First-principles data

Au4PmZn2 (I4/mmm, #139) / PBEsol (remark: 4f moments left out) / total magnetic moment per atom: 0.00 μB/atom
GdScSi (I4/mmm) / r²SCAN / total magnetic moment per atom: 2.69 μB/atom
BaNaPPt (Pnma, #62) / PBE / total magnetic moment per atom: 0.00 μB/atom
GePtSe (Pca2_1, #29) / r2SCANh / total magnetic moment per atom: 0.00 μB/atom
F4I2Ru (P-1, #2) / r2SCAN+rVV10 / total magnetic moment per atom: 0.00 μB/atom
B2Be2ScTa (P-3m1, #164) / r²SCAN / total magnetic moment per atom: 0.00 μB/atom
KTlRuCl4 (I4mm) / r2SCAN+rVV10 / total magnetic moment per atom: 0.00 μB/atom
BHf3N (P2_1/m, #11) / PBEsol / total magnetic moment per atom: 0.00 μB/atom
Cu2LuS4Sc (Pm, #6) / HSEsol / total magnetic moment per atom: 0.00 μB/atom
Li2Mo2O10U (P-1, #2) / r²SCAN / total magnetic moment per atom: 0.00 μB/atom
Br6LaRb3 (R-3c, #167) / r2SCAN+rVV10 / total magnetic moment per atom: 0.00 μB/atom
CaGeNa2O4 (I-42m, #121) / r²SCAN / total magnetic moment per atom: 0.00 μB/atom
Cs2F6LiY (Fm-3m, #225) / r2SCAN+rVV10 / total magnetic moment per atom: 0.00 μB/atom
Cr3MnNa3O8 (R-3m, #166) / r2SCAN+U / total magnetic moment per atom: 0.00 μB/atom
O7Pb3Rb2 (C2/m, #12) / r2SCAN+rVV10 / total magnetic moment per atom: 0.00 μB/atom
NaNb2SSe3 (P3m1, #156) / r2SCAN+rVV10 / total magnetic moment per atom: 0.00 μB/atom